Simulation summary

At the PBEsol level, a sheet of GeSb2SeTe3 (remark: doubtful) shows an electron affinity χ of 5.24 eV.